bare Si(100), with buckled dimers (p(2×2)) versus dried amorphous SiO2, with strained, exposed Si and 1.4 free OH per nm², initial uptake of SiHCl3 with no inhibitor, gas-phase precursor at a pressure of 10 Pa by transition-state theory on r2SCAN+rVV10 (no better than guessing on published processes) (remark: this method missed its lab check on sticking probabilities; first steps on ideal surfaces, not a film's selectivity; one patch of a glass that a learned potential made; the limits are for a further step that takes 1 s or no time; the slab has a lower form; this approach missed its lab check on selectivity; uptake on dried SiO2 may be too high) => lower bound on log₁₀ of the uptake rate on bare Si relative to that on dried SiO₂ (T = 400 °C) 0.7, lower bound on log₁₀ of the uptake rate on bare Si relative to that on dried SiO₂ (T = 500 °C) 0.7, lower bound on log₁₀ of the uptake rate on bare Si relative to that on dried SiO₂ (T = 600 °C) 0.5, upper bound of the log10 uptake rate on bare silicon relative to dried SiO₂ at 400 °C 3.4, upper bound of the log10 uptake rate on bare silicon relative to dried SiO₂ at 500 °C 4.3, upper bound of the log10 uptake rate on bare silicon relative to dried SiO₂ at 600 °C 3.6